DFT results

monoclinic Ga₂O₃ (β phase, C2/m) with a substitutional Mo density of 6.3×10²⁰/cm³ (1.67% of the Ga lattice sites), periodic supercell, dopant charge state q = 0, site next to 6 O, undoped r2SCAN cell parameters, SOC not included | TASK on r²SCAN geometries (remark: not checked against measurements) | Mo contribution to the conduction band minimum: 0.4 % | exchange splitting of the conduction band minimum (minority minus majority spin): 0.017 eV
gaseous CF2ClBr, name: bromochlorodifluoromethane | ωB97M-V without VV10//ωB97X-D3(BJ) | μ: 0.60 D | mean electronic polarisability at zero frequency: 7.69 Å3